Calculated properties

When Cu6MgGe (Amm2) is calculated with PET-OMat-S (machine-learned potential), the volume is 13.0 Å^3/atom.
When Al3Cu8CoTi4 (P4/mmm) is calculated with DFT (r2SCAN), the DOS within ~0.4 eV of E_F is 0.548 states/eV per atom, the DOS spin polarization near E_F is 4.19 % and the largest atomic spin magnetic moment is 1.806 Bohr magnetons.
We ran PBEsol+DMFT on Ag3Ni5 (Fmmm) and found that its long-time d-shell moment in the paramagnet (maximum over sites) is 0.463 Bohr magnetons, its largest unscreened (instantaneous) d-shell local moment is 1.023 Bohr magnetons and its quasi-particle mass in units of the bare band mass is 3.083.
We ran HSE06+BSE on XeC2O4F2 (C2/m) (at a pressure of 3 GPa) and found that its ground-state direct-exciton binding energy is 3.380 eV.
We ran BEEF-vdW on Ni3Pt4Ir (I4/mmm) and found that its heat of formation is -0.03 eV atom⁻¹.
When Sc2O (P-3m1) is calculated with DFT-LDA, the DOS within ~0.2 eV of E_F is 0.979 states/eV per atom and the mean carrier speed at the Fermi energy is 2.371 10⁵ m/s.
When Al3Ru4Mo (Cmmm) is calculated with DFT (r2SCAN), the unit-cell edge length a is 6.015 angstrom, the lattice parameter b is 12.06 angstrom, the lattice constant c is 6.024 angstrom, the density is 8.831 g/cc and the mean nearest-neighbour distance is 2.592 angstrom.
We ran SevenNet-0+D3(BJ) (machine-learned potential) on ordered Hf0.25Zr0.75Se3 (Cm) and found that its volume is 22.2 Å^3/atom.
We ran DFT (r2SCAN) on AlTi2C (R3m) and found that its heat of formation is -0.80 eV atom⁻¹.
When LaCa3Se4 (Cmmm) is calculated with MACE-MPA-0 (machine-learned potential) (remark: without LO-TO splitting), the highest-frequency Γ mode without LO–TO splitting is 184 1/cm.
We ran WC on CdGa4Sb4S (R3m) (+2.4% uniaxial strain along [11-20], other dimensions held) and found that its total energy per atom referenced to zero strain is 4.541 meV atom⁻¹ and its longitudinal stress in uniaxial tension (+) or compression (−) is 2.104 GPa.
When Al3Ni2CoZr2Hf (Amm2) ((001) biaxial strain, ε = -1%) is calculated with DFT (r2SCAN), the DOS within ~0.2 eV of E_F is 0.611 states/eV per atom, the total energy per atom referenced to zero strain is 2.359 meV atom⁻¹ and the direction-averaged in-plane stress σ_ip (positive for tension) is -2.345 GPa.
We ran DFT (PBEsol) on SnCu2Sb (Amm2) and found that its heat of formation is 0.03 eV atom⁻¹.
When WTiCu6Se8 (F-43m) is calculated with DFT (r2SCAN), the direction-averaged hole mass m_h (harmonic mean) is 0.793 m₀.
When CdLi2SiS2Te2 (C2) is calculated with PET-OMat-S (machine-learned potential), the volume is 25.5 Å^3/atom.
We ran DFT-LDA on Bi2CdK2Rb2 (R-3m) ((10-10) biaxial strain, ε = -1%) and found that its theoretical E_gap is 0.25 eV.